First-principles data

adjacent Fe-on-W and O-on-Se substitution pair in suspended monolayer 2H-WSe₂; r²SCAN+rVV10 (remark: such values missed their lab check); transition level above valence band (-1/-2): 2.03 eV; transition level below conduction band (-1/-2): -0.33 eV; transition level relative to the vacuum level (-1/-2): -3.31 eV
reaction H2* → 2 H* on Si-terminated C54-TiSi2(111) precovered with 17.6 H per nm², 1.36 nm² cell; RPBE//rev-vdW-DF2 (remark: not checked against measurements; the surface itself rearranges; the layer has a lower arrangement that the search missed; the search may have missed a lower arrangement of the layer; may include a further rebuilding of the surface); reaction energy (each species adsorbed separately): -0.15 eV
Si_Se defect in a free-standing 1T-HfSe₂ monolayer; r²SCAN+rVV10 + SOC (remark: such values missed their lab check); transition level above valence band (+2/+1): 0.14 eV; transition level below conduction band (+2/+1): 0.64 eV; transition level relative to the vacuum level (+2/+1): -5.57 eV; transition level above valence band (+1/0): 0.35 eV; transition level below conduction band (+1/0): 0.43 eV; transition level relative to the vacuum level (+1/0): -5.37 eV
rutile GeO2 (P42/mnm) with Sb on 4.17% of the Ge sites (1.5×10²¹ cm⁻³), periodic array of neutral dopants, at the undoped r2SCAN lattice, no spin-orbit coupling; LAK on r²SCAN geometries (remark: the same calculation in HSE06 missed its lab check); optical effective mass along c (undoped host with as many electrons in rigid bands): 0.429 m_e; optical effective mass perpendicular to c (undoped host with as many electrons in rigid bands): 0.527 m_e
clean m-HfO₂(001), surface Hf atom (bonded to 5 O, and to C of the adsorbate; 0.7 Å below the adsorbate-free surface's top heavy atom) beside intact adsorbed InMe3, coverage 0.95 per nm²; r²SCAN ΔSCF on r²SCAN+rVV10 geometries (remark: its lab check passed, but had no case like this; the surface is metastable, as it has a lower form; its calibration, in a metal, may not carry over; less sure for a transition metal in a compound); core-level Hf 4f7/2 binding energy (from the vacuum level of the adsorbate-free surface, calibrated to one measured line): 22.13 eV
zinc-blende GaP (space group F-43m), N on P's site next to a vacancy of Ga, charge -1, spin 1, about C3v symmetry, nucleus: Ga with 4 P at 2.34 to 2.37 Å, 2.34 Å from the atom with the most spin, mean of 3 alike; HSE06 hybrid DFT (remark: the isotropic part lacks core polarization); principal ⁶⁹Ga hyperfine value (smallest in size): -21.5 MHz; principal ⁶⁹Ga hyperfine value (middle in size): -23.5 MHz; principal ⁶⁹Ga hyperfine value (largest in size): -24.7 MHz
AlI₃* on Al/Co-terminated CoAl(110) precovered with 6.6 CO/nm², 0.91 nm² cell; RPBE//rev-vdW-DF2 (remark: the same calculation in rev-vdW-DF2 missed its lab check on clean surfaces); adsorption energy (negative if bound): 0.21 eV
amorphous In-Ga-Zn-O (In:Ga:Zn = 1:3:2), Ga atom (bonded to 5 O; 3.95 Å from the defect) at interstitial H (charge -1; as a hydroxyl; nearest metals Ga at 2.4 Å, Zn at 2.5 Å, In at 2.6 Å, Zn at 2.8 Å and Zn at 2.8 Å); r2SCAN meta-GGA (remark: not checked against measurements; a learned potential made the glass; metals trap two of the electrons, and in HSE06 such forms are almost never as stable as charge +1; without the cell's charged background, about 0.2 eV higher per unit of positive charge; with the core hole its sign may differ); initial-state Ga 1s binding-energy shift (relative to its element's mean in the defect-free film): 0.09 eV; initial-state Ga 1s binding-energy shift (relative to the same atom without the defect): 0.08 eV